Calculated properties

Crystal & Symmetry & Method & AFQMC correction to the cohesive energy [eV/atom] \\
\hline
zinc-blende silver monofluoride & - & AFQMC on cohesion (against r2SCAN) & -0.03 \\
CaCu2Se2 & P-3m1, No. 164 & AFQMC on cohesion (against r2SCAN) & -0.18 \\
Cu2HgBr4 & I-42m, No. 121 & AFQMC on cohesion (against r2SCAN+rVV10) & -0.12 \\
Sr3SiS4 & Pmmm & AFQMC on cohesion (against r2SCAN) & 0.03 \\